1. gas-phase dissociative electron attachment e⁻ + HfCl2(NMe2)2 → HfCl2(NMe2)⁻ + NMe2: r2SCAN-D4//ωB97X-D3(BJ) (remark: not checked against measurements) thermodynamic threshold energy at 0 K 3.29 eV
2. Mo(110) (clean surface), bis(acetylacetonato)dioxomolybdenum adsorbed on a full inhibitor layer of butanethiol (bound by BuSH → C4H9S* + ½ H2; 5.9 per nm²), less one molecule per cell,, supercell area of 1.54 nm²: r2SCAN+rVV10 shortest oxygen–hydrogen distance, from the molecule to an inhibitor 2.39 angstrom, h(Mo) of the precursor above the uppermost heavy atom of the unperturbed layer 1.7 angstrom, q_Bader of the adsorbed molecule -0.34 e